Computed values

| compound | case | theory | remark | result |
|---|---|---|---|---|
| the reaction Al(CH3)* → Al* + CH3* on W(110) | - | r2SCAN+rVV10//rev-vdW-DF2 | the same calculation in rev-vdW-DF2 missed its lab check; no saddle, as the path falls straight to the products | maximum energy along the proposed reaction path, relative to the adsorbed reactant 0.68 eV |
| breakdown of Rh(CO)4 already adsorbed on rhodium (111) into Rh(CO)3* and CO* | - | optB88-vdW//rev-vdW-DF2 | the same calculation in rev-vdW-DF2 missed its lab check; a ligand is bound by another atom than usual; no saddle, as the path falls straight to the products | maximum energy along the proposed reaction path, relative to the adsorbed reactant 0.01 eV |
| splitting of surface-bound SiClOC(CH3)(CHC(CH3)(O)) into surface-bound acac and SiCl fragments on the RuSi(110) slab (structure type CsCl) terminated by Ru and Si | acac: acetylacetonate | r2SCAN+rVV10//rev-vdW-DF2 | the same calculation in rev-vdW-DF2 missed its lab check; no saddle was found on the path | maximum energy along the proposed reaction path, relative to the adsorbed reactant 0.69 eV |
| *SiH2Cl → *SiHCl + *H on t-MoSi2(112) (tetragonal phase, Si-terminated) | - | optB88-vdW//rev-vdW-DF2 | the same calculation in rev-vdW-DF2 missed its lab check; no saddle, as the path falls straight to the products | maximum energy along the proposed reaction path, relative to the adsorbed reactant 0.50 eV |
| the reaction CHCCCHCC* → CCCHCC* + CH* on Ru(10-11) | - | r2SCAN+rVV10//rev-vdW-DF2 | the same calculation in rev-vdW-DF2 missed its lab check; no saddle, as the path falls straight to the products | maximum energy along the proposed reaction path, relative to the adsorbed reactant 0.95 eV |
| the reaction Ta((CH3)3CN)N* → TaN* + (CH3)3CN* on N-terminated ε-TaN(10-11) | - | rev-vdW-DF2 | this method missed its lab check; no saddle, and the path may rise further | maximum energy along the proposed reaction path, relative to the adsorbed reactant 1.17 eV |
| the reaction chain-C6* → CCCCC* + C* on Si-terminated NiSi2(111) | chain-C6: a chain of bare carbon atoms | RPBE//rev-vdW-DF2 | the surface itself rearranges; no saddle, and the path may rise further | maximum energy along the proposed reaction path, relative to the adsorbed reactant 1.60 eV |
| decomposition of surface-bound P2 to 2 surface-bound phosphorus atoms on the Mo(110) facet | - | rev-vdW-DF2 | this method missed its lab check; no saddle was found on the path | maximum energy along the proposed reaction path, relative to the adsorbed reactant 0.00 eV |
| Co(CO)3* dissociation to Co(CO)2* + CO* on CoSi2(111)-Si | - | r2SCAN+rVV10//rev-vdW-DF2 | the same calculation in rev-vdW-DF2 missed its lab check; no saddle, as the path falls straight to the products | maximum energy along the proposed reaction path, relative to the adsorbed reactant 0.02 eV |
| Al–ligand bond scission on Al-terminated Al3Ta(110) (Al(CH3CH(CH2)CH3)I2* → AlI2* + CH3CH(CH2)CH3*) | - | r2SCAN+rVV10//rev-vdW-DF2 | the same calculation in rev-vdW-DF2 missed its lab check; no saddle was found on the path; the top lies below the separated reactants or products | maximum energy along the proposed reaction path, relative to the adsorbed reactant 0.32 eV; E_max of the proposed path vs. gas-phase reactant -2.10 eV |
| IrH(PF3)4(ads) → IrH(PF3)3(ads) + PF3(ads) on IrSi(011) with Si termination, axes b < a < c | - | optB88-vdW//rev-vdW-DF2 | the same calculation in rev-vdW-DF2 missed its lab check; no saddle, as the path falls straight to the products | maximum energy along the proposed reaction path, relative to the adsorbed reactant 0.44 eV; E_max of the proposed path vs. gas-phase reactant -0.74 eV |
| the reaction AlClI3* → AlI3* + Cl* on Al/Ni-terminated NiAl(110) | - | r2SCAN+rVV10//rev-vdW-DF2 | the same calculation in rev-vdW-DF2 missed its lab check; an adsorbate has partly split; no saddle was found on the path | maximum energy along the proposed reaction path, relative to the adsorbed reactant 0.69 eV |